First-principles data

With DFT-HSE06, we obtain for Li2Fe3F8 (C2/m) (wavelength: 193) a 193 nm refractive index calculated with the HSE06 hybrid functional of 1.53 and a birefringence at 193 nm from the HSE06 band structure of 0.020.